InGaAlAs3 (P3m1), (11-20) surface, 10.3 Å film | MGGAC | VBM depth below vacuum: 5.72 eV
ZrIn2Ga (I4/mmm), neutral Zr vacancy, 36-atom cell | r2SCAN meta-GGA | N(E) within ~0.4 eV of EF: 0.335 states/eV per atom
LaPd2SbP (Cmme), point defect Cu_Pd (5-fold site), 1 in 12 | r2SCAN meta-GGA | N(E) within ~0.4 eV of EF: 0.384 states/eV per atom
SnHfSe3 (P21/m), sheet, 1 layer | optB88-vdW | energy of cleavage: 0.30 J/m2
CuSiO3 (P21/m), Re substituting for Cu, 1 in 6 | rev-vdW-DF2 (remark: not the ground state) | substitutional energy: 1.97 eV
MgIn8Bi6 (R-3), neutral point defect V_In (11-fold site), 30-atom cell | r2SCAN meta-GGA | N(E) within ~0.4 eV of EF: 0.355 states/eV per atom
InGaAlSb3 (P3m1) | r2SCAN meta-GGA | lattice constant a: 4.444 Å | c-axis lattice parameter: 21.81 Å
HfVGe (P4/nmm) | r2SCAN meta-GGA | heat of formation: -0.69 eV atom⁻¹
CaNiGa2(110) slab (Cmcm), 7.4 Å film | SG4 (remark: doubtful) | N(E) within ~0.2 eV of EF: 0.424 states/eV per atom
Mg4La2PtPd (Amm2), Ba substituting for La (next to 10 Mg and 3 Pd), 1 in 6 | r2SCAN meta-GGA | N(E) within ~0.4 eV of EF: 0.539 states/eV per atom
ZrAuGa, (110)-cut slab, about 13 Å thick, with In for the outermost Ga | HSE12+SOC | calculated band gap: 0.00 eV
SrTl(110) slab (Pm-3m), 8.5 Å film | HSE06 hybrid DFT | N(E) within ~0.2 eV of EF: 0.749 states/eV per atom
Zr5Ru6Al (C2/m), point defect Hf_Zr (site 3 of 3), 1 in 10 | optB88-vdW | N(E) within ~0.4 eV of EF: 0.300 states/eV per atom
Pb2PdCl6(001) slab (P2_1/c), 8.1 Å film | HISS+SOC | electron affinity χ: 4.26 eV
Y2IrNi3 (R-3m), neutral point defect V_Ir, 24-atom cell | LAK | N(E) within ~0.4 eV of EF: 0.749 states/eV per atom
Ga3Al2N2P3 (I-4m2) | r2SCAN+D3(BJ) | average volume per atom: 15.9 Å3/atom
GaPbIO6(11-20) slab (P312), 10.3 Å film | DFT (PBEsol) | calculated Eg^dir: 1.801 eV
Pt2PdAl (Fmmm) | r2SCAN meta-GGA | lattice constant a: 7.661 Å | unit cell dimension b: 7.689 Å | c-axis lattice parameter: 7.965 Å
ordered Sr0.5Ca0.5PdP (Pmm2) | r2SCAN+SOC (remark: doubtful: the cell and its end members may not have kept one structure) | CaPdP–SrPdP mixing energy (Pmc21 endmembers as reference): 13.45 meV atom⁻¹
Sr3CaPd4Ag4 (Pmm2) | DFT (PBEsol) | aggregate compressional wave velocity VP: 3.955 km/s | S-wave velocity of the polycrystalline material: 2.031 km/s | θD from elastic constants: 247.0 K
La8SiSb5 (I-4), neutral point defect V_La (9-fold site), 28-atom cell, from the pure elements | DFT (PBEsol) | formation energy: 2.00 eV
SrTl3(111) slab (Pm-3m), 11.3 Å film | r2SCAN+SOC (remark: doubtful: the cells may differ in a second way, such as a distortion that only some of them made, so their differences needn't come from the stated change) | work function: 3.36 eV
Sc2AlSi2 (Immm) | r2SCAN meta-GGA | N(E) within ~0.4 eV of EF: 0.429 states/eV per atom
Si5Ge2CSn2 (Cm) | MACE-MPA-0 (machine-learned potential) | B0: 68 GPa
Hf3Zr2C4N (R-3m), point defect S_N, 1 in 4 | r2SCAN meta-GGA | lattice constant a: 3.311 Å | c-axis lattice parameter: 40.51 Å | average distance from the impurity site to the 6 nearest atoms: 2.494 Å | lattice volume change on a per-atom basis: 2.252 %
Sc4RuAg (P4/mmm) | optPBE-vdW | N(E) within ~0.4 eV of EF: 1.248 states/eV per atom
Al7P2As5 (I-4m2), point defect Be_Al (site 2 of 4), 1 in 14 | HSE06 hybrid DFT | calculated widest band gap in the vicinity of the Fermi level: 1.734 eV | calculated energy gap between occupied and unoccupied states: 0.000 eV
LiAs(100) slab (P2_1/c), 10.2 Å film | DFT-LDA | electron affinity χ: 3.22 eV
CoAl2F9 (P-3m1) | DFT (PBEsol) | N(E) within ~0.4 eV of EF: 0.328 states/eV per atom | spin polarisation in the vicinity of the Fermi level: -99.91 % | maximum site-projected spin moment: 3.110 μ_B
Fe6Ge2P (P-62m) | r2SCAN+rVV10 | net magnetic moment μ: 1.41 μB/atom
NaAlP2Se6 (C2) | DFT-LDA | directionally averaged hole effective mass (harmonic mean): 1.138 m_0
BN (P-6m2), Au substituting for B (site 1 of 2), 3.12% Au | r2SCAN+rVV10 | lattice constant a: 2.538 Å | c-axis lattice parameter: 6.547 Å | average distance from the impurity site to the 3 nearest atoms: 1.854 Å | lattice volume change on a per-atom basis: 3.153 %